First-principles data

Cu₂O₂Sr (space group No. 141), rhodium substituting for copper (RhCu), 1 of 12 replaced; WC (remark: doubtful: the moment doesn't fit the electron count, so bands are partly filled on this k-mesh); net spin moment of the cell: 1.34 μB; largest spin moment on one atom: 0.703 μB
CHf₆N₂(11-20) surface (space group No. 162), 11.1 Å thick; DFT (r2SCAN); work function: 3.4 eV
Al₆Cu₂NiPt (space group No. 8); DFT (r2SCAN); energy of formation: -0.6 eV/atom
K3PtH5 (space group P4/mbm); hybrid DFT (HSE06); theoretical widest gap near the Fermi level: 4.193 eV; theoretical gap between filled and empty levels: 4.193 eV
O₂Pb (space group No. 62), titanium substituting for lead (TiPb), 1 of 8 replaced; DFT (r2SCAN); density of states within about 0.4 eV of the Fermi level: 0.229 states/eV per atom
BaLaF5 (space group C2/c), neutral F vacancy (3-fold site), 28-atom cell; r2SCAN+rVV10; net spin moment of the cell: 1 μB; largest spin moment on one atom: 0.089 μB
LaPt₃Sn (space group No. 99), neutral lanthanum self-interstitial (Laᵢ), pure-element reservoirs, 30-atom supercell; mBEEF (remark: doubtful: it includes the strain energy of another functional's geometry); defect formation energy: -1.1 eV
PtSi₂Zr₂ (space group No. 12), hafnium substituting for zirconium (HfZr), 1 of 14 replaced; DFT (PBEsol) (remark: doubtful: it relaxed to a cell whose proportions differ from the given one's by over 8%); density of states within about 0.4 eV of the Fermi level: 0.541 states/eV per atom
In2NAs (space group Pmc21); optPBE-vdW; density of states within about 0.4 eV of the Fermi level: 0.091 states/eV per atom
Co2Ag (space group P-3m1), (10-11) surface, 6.7 Å film; DFT (r2SCAN); work function: 4.6 eV
ordered Sn₀.₅Ge₀.₅Pb₃ (space group No. 111); DFT (PBEsol); density of states within about 0.4 eV of the Fermi level: 0.286 states/eV per atom
In₅Sc₄Ti (space group No. 123); PET-OMat-S (machine-learned potential); shear modulus (Hill average): 35.82 GPa; Young's modulus (Hill average): 91.47 GPa; elastic constant C11: 102.8 GPa; elastic constant C12: 36.95 GPa; elastic constant C13: 59.55 GPa; elastic constant C33: 100.8 GPa